DFT results

TiPtSi [P6₃mc, No. 186]; HSEsol; density of states within about 0.2 eV of the Fermi energy 0.222 states/eV per atom